Calculated properties

Crystal	Space group	Functional	Interband contribution to ε_2 at 0.5 eV	Interband contribution to ε_2 at 0.75 eV	Interband contribution to ε_2 at 1 eV	Interband contribution to ε_2 at 1.25 eV	Interband contribution to ε_2 at 1.5 eV	Interband contribution to ε_2 at 2 eV
ZrP2	I4/mcm, No. 140	r²SCAN	1.1	4.2	7.6	9.7	10	9.5